Within ωB97M-V/SMD//B3LYP-D4, the fourth transition state in the aqueous cleavage of the Si-P bond of SiH2(OH)-PH2 (a cluster model of phosphorus-doped silicon) by HF with H3O⁺ (3 further explicit waters, etchant at 1 mol/L, its parts already together, associative path; at this point: Si-P breaks, Si-O breaks and H transfer) is found to have a Si-P Wiberg bond order (bond to the leaving group) of 0.49, an intrinsic atomic orbital charge on the central Si of 1.23 e and an intrinsic atomic orbital charge on the leaving P of 0.26 e.